First-principles data

1. AgHg2AlTe4 (space group I-42m), gap: own, wavelength: 248, period: 100, width: 30, height: 150: Meep, on r2SCAN+rVV10 wire-grid extinction ratio at 248 nm 36.0 dB, wire-grid transmittance at 248 nm 43 %
2. Sr3Co(CN)3 (space group P6_3/m), temperature: 300: HSE06 hybrid DFT lattice thermal conductivity along c at 300 K by the Boltzmann equation in HSE06 2.67 W/(m K)